Simulation summary

HI adsorbed on H-terminated Si(111), with one H on each top Si atom, undissociated, 0.87 molecules/nm² | RPBE-D3//r²SCAN+rVV10 (remark: not checked against measurements) | adsorption energy (negative if bound) -0.16 eV
reaction Co(acac)3* → Co(acac)2* + acac* on Al/Co-terminated CoAl(110), acac: acetylacetonate | r²SCAN+rVV10//rev-vdW-DF2 (remark: this method puts whole depositions too far uphill; the slab's lower magnetic state isn't used) | ΔE_rxn (species adsorbed separately) -1.53 eV
Pd2Al3 in P-3m1, off-center Cl on Al's site, the 1a Al site | PBEsol + defect scattering theory (remark: not checked against measurements) | orientationally averaged specific residual resistivity (dilute limit) 22.1 μΩ cm per at.%
clean RuAl(110) surface after uptake of 23.9 H atoms/nm², cell area 1.00 nm² | rev-vdW-DF2//r²SCAN+rVV10 (remark: r2SCAN+rVV10 missed its lab check on level shifts; r2SCAN+rVV10's magnetism here may be an artefact) | surface work function 4.79 eV | change in work function from the unmodified surface -0.14 eV
N on O's site in amorphous Ga-Zn oxide (Ga:Zn = 1:1), at an O site originally bonded to Ga at 1.80 Å, Zn at 1.85 Å, Zn at 1.96 Å | HSE06 (relaxed in HSE06) (remark: a learned potential made the glass; not checked against measurements, and a related check on crystals missed; one site in one model) | reaction energy Er for occupying the vacant O site from ½N2 (charge state going from 0 to -1, electron chemical potential at the CBM, negative if downhill) 0.40 eV | reaction energy Er for occupying the vacant O site from ½N2 (charge state going from +2 to -1, electron chemical potential at the CBM, negative if downhill) -1.25 eV
interstitial Ti inside the layer in free-standing monolayer InSe | r²SCAN+rVV10 with spin–orbit coupling (remark: the same atoms are lower as another defect; such values missed their lab check) | transition level ε(+/0) measured from the VBM 0.97 eV | transition level ε(+/0) measured down from the CBM 1.08 eV | (+1/0) charge transition level relative to the vacuum level -5.27 eV | transition level ε(0/-) measured from the VBM 1.81 eV | transition level ε(0/-) measured down from the CBM 0.24 eV | (0/-1) charge transition level relative to the vacuum level -4.43 eV
tetragonal NbAs in I4_1md, #109, freestanding 1.18 nm thick membrane with (001) surface orientation, made, 8-atomic-layer slab, asymmetric termination, ordered N adsorption on the Nb-terminated top side at a coverage of 8.3 × 10¹⁴ atoms/cm² | r2SCAN meta-GGA | N(EF) per atom of the conductor 0.460 states/(eV atom)
aqueous oxidation of the Si-H bond of Si(SiH3)(NH2)(OH)-H (a cluster model of silicon with nitrogen) by H2O2, stepwise oxidation mechanism, 3 additional explicit waters, etchant concentration 1 mol/L | ωB97M-V/C-PCM//B3LYP-D4 (remark: this method missed its lab check) | Gibbs free energy of the reactant complex relative to the separated reactants at 25 °C 34.0 kJ mol⁻¹ | ΔG‡(TS1) vs. separated reactants (Si–O formation + H transfer, 25 °C) 56.9 kJ mol⁻¹ | Gibbs free energy of the first intermediate (adduct) relative to the separated reactants at 25 °C 56.7 kJ mol⁻¹ | ΔG‡ of TS2 (3 H transfers) measured from the separated reactants at 25 °C 62.3 kJ mol⁻¹ | G(INT2, adduct) − G(separated reactants) at 25 °C -15.6 kJ mol⁻¹ | G(product complex) − G(separated reactants) at 25 °C -431.7 kJ mol⁻¹
gaseous OsI3⁺, triplet, cation of: osmium triiodide | r²SCAN-D4//ωB97X-D3(BJ) | ΔEel(triplet → quintet) 0.26 eV
rearranged form of bare β-Si3N4(0001), after replacing 2 N by 3 O at 2.0 places per nm², reaction 2 N(surface) + 3 H2O(g) → 3 O(surface) + 2 NH3(g), cell area 1.50 nm² | r²SCAN+rVV10 (remark: not checked against measurements; a rebuilt layer, which a real surface needn't reach; its edge-sharing tetrahedra may be unusually reactive) | cumulative average reaction energy up to this coverage, starting from zero -5.78 eV | mean reaction energy between 1.3 nm⁻² and this coverage -6.83 eV
clean copper (111) surface, reaction TaCl5 → TaCl4* + Cl* at a full inhibitor layer of aniline (bound by aniline → C6H6N* + ½ H2; 5.4 per nm²), supercell area of 1.48 nm² | optB88-vdW//r²SCAN+rVV10 (remark: not checked against measurements; a surface atom is drawn up, over an unknown barrier; from a constrained structure, not a true saddle; its electronic state is in doubt) | apparent barrier (transition state vs. separated reactants) 1.87 eV | activation energy from the adsorbed state 2.40 eV | increase in TS energy caused by the inhibitor, relative to the uninhibited surface, each at its best site 2.64 eV
polar orthorhombic (Pca21) ZrO2 with Al on 6.25% of the cation sites, Gd on 6.25% of the cation sites and compensating vacancies on 3.12% of the O sites, stress-free, one quasi-random Zr28Al2Gd2O62 cell | DFT (PBEsol) (remark: not checked against measurements; a more distorted form of the stress-free polar phase is lower) | Hill average of the bulk modulus, KH 183 GPa | GH 80 GPa
NbF5 + HCl → NbClF4 + HF (gas-phase protonolysis) | ωB97M-V//ωB97X-D3(BJ) | Eckart transmission coefficient for the highest-energy transition state at 100 °C 1 | Eckart transmission coefficient for the highest-energy transition state at 200 °C 1 | Eckart transmission coefficient for the highest-energy transition state at 300 °C 1 | Eckart transmission coefficient for the highest-energy transition state at 400 °C 1
melt-quenched amorphous InGaZnO4 (quench rate 3 K/ps), In atom (bonded to 6 O; 3.56 Å from the defect) at interstitial H (charge -1; as H on metal; nearest metals In at 1.8 Å, Zn at 1.9 Å, Zn at 2.1 Å, Zn at 2.3 Å and In at 3.2 Å) | HSE06 on r²SCAN geometries (remark: such values missed their lab check, which had only other elements; a learned potential made the glass; usually not the lowest form at this charge; includes a lasting rearrangement of the glass; the sign means little, as η is near 1) | ¹¹⁵In NQCC (C_Q) 145 MHz
F-43m GaAs with [Zn_Ga] = 1.4×10²¹ cm⁻³ (6.25% of Ga sites), without spin-orbit coupling, periodic arrangement of neutral dopant atoms, undoped bulk r2SCAN cell dimensions | HSE06 on r²SCAN geometries (remark: this method missed its lab check) | increase in the optical gap ΔEg,opt (undoped host, rigid bands, equal hole density) 0.652 eV | rigid-band optical mass of the undoped host at the same hole density 0.428 m_0 | unscreened plasmon energy of the undoped host at matched hole density in the rigid-band approximation (RBA) 2.10 eV
the reaction cyclo[CH(SiH3)CHCHCHCH]* → (Cp)* + SiH3* on Si-terminated hexagonal MoSi2(10-11) | optB88-vdW//rev-vdW-DF2 (remark: not checked against measurements) | ΔE_rxn (species adsorbed separately) -0.10 eV